Calculations on Ge at the Ga position in Hf<sub>5</sub>GaSb<sub>3</sub> in P6<sub>3</sub>/mcm, no. 193 (1 in 4) with BLYP yield a density of states within about 0.4 eV of the Fermi level of 0.422 states/eV per atom.

Calculations on Ag at the In position in Pd<sub>9</sub>In<sub>2</sub>Sb in P4/mmm, no. 123 (1 in 8) with HSE06 yield a density of states within about 0.4 eV of the Fermi level of 0.411 states/eV per atom.

Calculations on Au<sub>3</sub>In<sub>4</sub> in C2/m, no. 12 with r2SCAN+SOC yield a density of states within about 0.4 eV of the Fermi level of 0.347 states/eV per atom.

With PBEsol, we obtain for Pb at the Sn position in V<sub>3</sub>Sn in P4/mmm, no. 123 (1 in 8) a density of states within about 0.4 eV of the Fermi level of 0.947 states/eV per atom.